Computed values

Mg2CdHgI8 (Pm) was studied in PET-MAD-S 1.6+D3(BJ) (machine-learned potential), where its volume per atom equals 40.1 Å³ per atom.

Within rev-vdW-DF2, an atomically thin sheet of SiH (P-3m1) (2 layers thick) is found to have an electron affinity (EA) of 3.20 eV.

Within DFT-PBEsol, antimony on the cadmium site (Sb_Cd) in Mg2CdZnTe4 (P3m1) (site fraction 1/4) is found to have a unit cell dimension a of 4.501 Å, a lattice constant c of 14.92 Å, an average distance from the dopant site to its 4 nearest neighbors of 3.015 Å and a volumetric strain based on volume per atom of 1.564 %.

In substituting for Ag in La2AuAgSb4 (P-4m2) (1 in 4) was studied in MACE-MPA-0 (machine-learned potential), where its substitutional energy equals 0.59 eV.

CsTlAgTiF6 (F-43m) was studied in RPBE, where its total magnetic moment per atom equals 0.10 μB/atom.

A neutral Ti interstitial in Hf2ZrTiO8 (P-42m) (24-atom cell, from the pure elements) was studied in DFT-PBE (remark: doubtful: it includes the strain energy of another functional's geometry), where its defect formation enthalpy ΔH_f equals 2.18 eV.

Within DFT-PBE, Sr4NbSnTi2O12 (I4/mmm) is found to have a volume per atom of 13.1 Å³ per atom.

The (100) surface of MgCuO2 (Pmn21) (9.9 Å film) was studied in DFT-PBEsol, where its mean nearest-neighbor separation equals 1.905 Å, its extent of the slab's atomic coordinates along the surface normal equals 8.342 Å and its minimum distance between any two atoms equals 1.825 Å.

Within DFT-PBEsol, a neutral missing gallium atom (v_Ga) (site 2 of 3) in In2Ga3AlP6 (P3m1) (36-atom supercell) (remark: doubtful: the moment doesn't fit the electron count, so bands are partly filled on this k-mesh) is found to have a net magnetic moment of the simulation cell (spin only) of 1.375 μ_B and a maximum spin magnetic moment on a single atom of 0.169 μ_B.

A (110)-oriented surface of roquesite (copper indium sulfide) (9.9 Å thick film) was studied in DFT-PBE, where its electron affinity (EA) equals 4.49 eV. Experimentally, CuInS2 (chalcopyrite, I-42d) has an electron affinity of 4.04 eV.

SnGe2S2O4 (P1) was studied in MACE-MPA-0+D3(BJ) (machine-learned potential), where its K_0 equals 37 GPa.

A (11-20)-oriented surface of magnesium germanium nitride (P3m1) (9.7 Å thick film) was studied in PBE+D3, where its IP equals 4.85 eV.

A neutral missing aluminum atom (v_Al) (site 4 of 4) in Ga2Al4PAs5 (P3m1) (36-atom supercell, elemental reference states) was studied in revPBE (remark: doubtful: it includes the strain energy of another functional's geometry), where its defect formation enthalpy ΔH_f equals 3.53 eV.

Hf2ZrCN2 (Imm2) was studied in WC (remark: doubtful: it includes the strain energy of another functional's geometry), where its formation energy from the elements equals -1.84 eV/atom.

ScInSi2O7 (C2) was studied in SevenNet-0 (machine-learned potential), where its formation energy from the elements equals -2.74 eV/atom.

Within DFT-PBEsol, a neutral missing oxygen atom (v_O) (site 2 of 4) in LuScSi2O7 (C2) (33-atom supercell, elemental reference states) (remark: doubtful) is found to have a defect formation enthalpy ΔH_f of 6.05 eV.

Within optB88-vdW, a (001)-oriented surface of CrB-type calcium monosilicide (7.8 Å thick film) is found to have an E_vac − E_F of 3.73 eV.

Arsenic on the oxygen site (As_O) (site 6 of 6) in W3MoO12 (P4) (site fraction 1/24) was studied in DFT-PBE (remark: doubtful: the moment doesn't fit the electron count, so bands are partly filled on this k-mesh), where its calculated gap between the highest occupied and lowest unoccupied levels equals 0.000 eV.

Within DFT-PBEsol, neutral yttrium on the scandium site (Y_Sc) (site 2 of 3) in YSc3InN5 (R3m) (30-atom supercell, elemental reference states) is found to have a defect formation enthalpy ΔH_f of 0.52 eV.

HfZrTi6O16 (P1) was studied in DFT (LDA) (remark: doubtful: the cells may differ in a second way, such as a distortion that only some of them made, so their differences needn't come from the stated change), where its calculated band gap equals 2.24 eV.

Neutral niobium on the molybdenum site (Nb_Mo) (site 1 of 2) in NbWMo2S8 (P1) (24-atom supercell, elemental reference states) was studied in PBE+D3(BJ), where its defect formation enthalpy ΔH_f equals -0.33 eV.

Within r²SCAN+D3(BJ)-ATM, SrCaCd4P4 (C2/m) is found to have a calculated maximum bandgap in the neighbourhood of the Fermi energy of 1.304 eV and a calculated gap between the highest occupied and lowest unoccupied levels of 1.304 eV.

Cs2InAlBr4Cl2 (I4/mmm) was studied in DFT-PBEsol, where its volume per atom equals 33.0 Å³ per atom.

A (110)-cut slab of ScNbGa2 (approx. thickness 8 Å, Ta instead of the outermost Nb) was studied in DFT-PBE, where its DOS near E_F (about ±0.2 eV) equals 0.741 states/eV per atom.

An atomically thin sheet of Bi3Sb3Se4Te5 was studied in vdW-DF-C09 (remark: doubtful), where its electron affinity (EA) equals 4.39 eV.

Within DFT-PBEsol, a (100)-oriented surface of NiBiP (Pca21) (12.0 Å thick film) is found to have a mean nearest-neighbor separation of 2.361 Å, an extent of the slab's atomic coordinates along the surface normal of 10.83 Å and a minimum distance between any two atoms of 2.163 Å.

A (010)-oriented surface of TiTaAl4 (Amm2) (7.9 Å thick film) was studied in DFT-PBE, where its calculated band gap equals 0.00 eV.

A (001)-oriented surface of rock-salt scandium mononitride (13.4 Å thick film) was studied in DFT-PBEsol, where its E_vac − E_F equals 3.59 eV.

Within DFT-PBE, phosphorus on the sulfur site (P_S) in calcium sulphide (F-43m) (site fraction 1/16) is found to have a unit cell dimension a of 6.324 Å, an average distance from the dopant site to its 4 nearest neighbors of 2.832 Å and a volumetric strain based on volume per atom of 0.761 %.

Neutral silver on the bismuth site (Ag_Bi) in silver bismuth disulfide (R-3m) (28-atom supercell, elemental reference states) was studied in PBE+D3(BJ) (remark: doubtful: it includes the strain energy of another functional's geometry), where its defect formation enthalpy ΔH_f equals 1.79 eV.

Within DFT-PBEsol, Ta5As4 (I4/m) is found to have a DOS near E_F (about ±0.4 eV) of 0.361 states/eV per atom.

In2GaP2As (Imm2) was studied in PET-OMAD-S+D3(BJ) (machine-learned potential), where its formation energy from the elements equals -0.19 eV/atom.